Calculated properties

Compound	System	Functional	Remark	Result
suspended 2-cation-layer-thick membrane cut parallel to the (110) plane of polar orthorhombic HfO2 (Pmn2_1)	indices defined for lattice constants 3.4, 5.1, 3.8 Å, nothing adsorbed	one-shot HSE06 on r2SCAN+rVV10 orbitals and geometries	not checked against measurements	specific surface energy (mean of both faces) 1.27 J m⁻²; ΔE vs. bulk monoclinic (P21/c) 1058.3 meV per cation; parent bulk phase energy with the monoclinic (P21/c) bulk set to zero 136.2 meV per cation
unsupported 7-cation-layer ZrO2 (110) slab cleaved from the cubic Fm-3m phase	both faces clean, not allowed to lower its symmetry	HSE06 on r2SCAN+rVV10 geometries	not checked against measurements; keeps its phase only while its symmetry is held	specific surface energy (mean of both faces) 1.46 J m⁻²; ΔE vs. bulk monoclinic (P21/c) 643.7 meV per cation; abs. face-to-face vacuum-level offset 0.00 eV